the gas-phase reaction MoF6 + cyclo[NHSiH2NHSiH2] → Mo(NHSiH2NHSiH2F)F5 (second reactant: a molecular model of a silazane ring of two Si; surface modeled: silicon nitride) was studied in r2SCAN-D4//ωB97X-D3(BJ) (remark: not checked against measurements; a structure keeps a stray imaginary mode), where its Δ$_r$H(298 K) equals -151.0 kJ/mol.
the gas-phase reaction WOCl4 + HF → WOFCl3 + HCl was studied in ωB97M(2)//PBE0-D3(BJ), where its ΔH$_{rxn}$ at 298 K equals -19.4 kJ/mol.
Within ωB97M-V//ωB97X-D3(BJ), the bimolecular gas-phase exchange Al(CH$_3$)$_2$Cl + Si$_2$H$_6$ → AlH(CH$_3$)Cl + CH$_3$SiH$_2$SiH$_3$ (remark: not checked against measurements) is found to have a Δ$_r$H(298 K) of 9.3 kJ/mol, a Gibbs free energy change for the reaction at 100 °C and 1 bar of 5.1 kJ/mol, a Gibbs free energy change for the reaction at 200 °C and 1 bar of 3.7 kJ/mol, a Gibbs free energy change for the reaction at 300 °C and 1 bar of 2.4 kJ/mol and a Gibbs free energy change for the reaction at 400 °C and 1 bar of 1.0 kJ/mol.
Within r2SCAN-D4//PBE0-D3(BJ), the gas-phase reaction AlH2I → AlH2 + I (remark: not checked against measurements) is found to have a Δ$_r$H(298 K) of 342.7 kJ/mol.
Within ωB97M-V//ωB97X-D3(BJ), the gas-phase reaction Hf(CH3O)(MeCp)2(CH3) + C6H5OH → Hf(OC6H5)(CH3O)(MeCp)2 + CH4 (second reactant: a molecular model of a phenolic hydroxyl; surface modeled: an oxidised carbon mask, or a resist) (remark: not checked against measurements) is found to have a Δ$_r$H(298 K) of -177.0 kJ/mol, a Gibbs free energy change for the reaction at 100 °C and 1 bar of -159.8 kJ/mol, a Gibbs free energy change for the reaction at 200 °C and 1 bar of -153.8 kJ/mol, a Gibbs free energy change for the reaction at 300 °C and 1 bar of -147.5 kJ/mol and a Gibbs free energy change for the reaction at 400 °C and 1 bar of -140.9 kJ/mol.
Within CCSD(T)//PBE0-D3(BJ), the gas-phase reaction SiMe3(NC4H8) + NH3 → SiMe3(NH2) + pyrrolidine (NC4H8: pyrrolidino) (remark: not checked against measurements) is found to have a ΔH$_{rxn}$ at 298 K of 9.0 kJ/mol.
the gas-phase reaction BH2(NHMe) → BH3 + HN=CH2 was studied in PBE0-D3(BJ) (remark: not checked against measurements), where its ΔH$_{rxn}$ at 298 K equals 284.8 kJ/mol and its molar reaction entropy Δ_rS_m at 298 K and 1 bar equals 147 J/(mol K).
the gas-phase reaction HfCpCl3 + C6H5OH → Hf(OC6H5)Cl3 + CpH (second reactant: a molecular model of a phenolic hydroxyl; surface modeled: an oxidised carbon mask, or a resist) was studied in PW6B95-D3(BJ)//ωB97X-D3(BJ) (remark: not checked against measurements), where its Δ$_r$H(298 K) equals 27.2 kJ/mol.
the gas-phase reaction SnH3Cl → SnH2 + HCl was studied in CCSD(T)//PBE0-D3(BJ) (remark: not checked against measurements), where its ΔH$_{rxn}$ at 298 K equals 154.0 kJ/mol.
the gas-phase reaction Al(OMe)3 + H2O → Al(OH)(OMe)2 + MeOH was studied in CCSD(T)//PBE0-D3(BJ) (remark: not checked against measurements), where its ΔH$_{rxn}$ at 298 K equals -1.8 kJ/mol.
the oxidative addition RhCl(PF₃)(g) + H₂(g) → RhH₂Cl(PF₃)(g) was studied in ωB97M-V//ωB97X-D3(BJ) (remark: this method missed its lab check on transition metals' reaction enthalpies), where its Δ$_r$H(298 K) equals -111.7 kJ/mol, its Gibbs free energy change for the reaction at 100 °C and 1 bar equals -67.0 kJ/mol, its Gibbs free energy change for the reaction at 200 °C and 1 bar equals -54.7 kJ/mol, its Gibbs free energy change for the reaction at 300 °C and 1 bar equals -42.4 kJ/mol and its Gibbs free energy change for the reaction at 400 °C and 1 bar equals -30.0 kJ/mol.
the gas-phase ligand exchange MoO2F2 + Si2H6 → MoH(O)2F + SiH3SiH2F was studied in PBE0-D3(BJ)//ωB97X-D3(BJ) (remark: not checked against measurements), where its Δ$_r$H(298 K) equals 14.4 kJ/mol.